Simulation summary

At the rev-vdW-DF2 level, CH2C(N)NH2 adsorbed on Ni/Si-terminated NiSi(111) shows a length of the longest N-H bond within the adsorbed species of 1.02 Å.

According to RPBE ΔSCF on r²SCAN+rVV10 geometries, a C atom (bonded to H and 2 C, and to Ru of the surface; one of 2 alike) of intact adsorbed Pt(MeCp)Me3 on bare, unpassivated (110) RuAl (surface coverage 1.00 nm⁻²) (remark: not checked against measurements; partly dissociated, with a bond stretched by over 18%; at best metastable, as a reacted form is lower) has a core-level C 1s binding-energy shift (relative to C bonded to H, 2 C and Pt in gaseous Pt(MeCp)Me3, 1.41, 1.43 and 2.33 Å from its heavy neighbours, after adding the adsorbate-free surface's work function) of -1.79 eV.